Computed values

r2SCAN+rVV10//rev-vdW-DF2 gives the reaction Ru(cymene)(chd)* + O* → Ru(cyclo[CH2CHCHCHCHCH])(cymene)* + OH* on Ru(10-15) (chd: 1,3-cyclohexadiene, cymene: p-cymene) (remark: the same calculation in rev-vdW-DF2 missed its lab check; the barrier may be far too high, as the path may not begin at the reactant's lowest pose) an activation barrier from the separately adsorbed reactants of 1.36 eV.
RPBE//rev-vdW-DF2 gives the surface reaction Zn(C₂H₅)(ads) + H(ads) → Zn(ads) + C₂H₆(ads) on Mo(110) (remark: only an estimate, as no saddle converged) an activation barrier from the separately adsorbed reactants of 1.54 eV.